Calculated properties

Formula, Space group, Case, Method, Remark, Result
GdAg4Ir3(SO4)8, C2/m, -, DFT (r2SCAN), -, density ρ 5.12 g/cc; signed distance to the hull of all other phases (positive above) 20 meV/atom; cohesive energy of the solid 4.42 eV atom⁻¹
AuPO3, C2/c, -, hybrid DFT (HSE06), -, theoretical minimum direct band gap 2.58 eV; theoretical E_g (with SOC) 2.49 eV
orthorhombic NiBe3, "Pmma, No. 51", (1 0 0) surface, DFT (r2SCAN), "on the second side of (100), with the saddle 0.18 eV below the gas", r2SCAN activation energy for H2S dissociation from the gas phase 0.00 eV
monoclinic CaVSi2O6, "C2/c, No. 15", -, r2SCAN+U, -, net magnetic moment μ 0.0 μB per atom
triclinic K4Sr4BiV3O16, "P1, No. 1", -, r2SCAN+U, -, net magnetic moment μ 0.0 μB per atom
monoclinic Li2HfSe3, "C2/m, No. 12", -, r2SCANh, -, net magnetic moment μ 0.0 μB per atom
RuBe5, F-43m, (111) surface, DFT (r2SCAN), -, "r2SCAN E_ads(CH4, molecular) -0.06 eV"
hexagonal BaAl2Sb2, "P63/mmc, No. 194", -, r2SCAN+rVV10, -, atomic volume 32 Å³/atom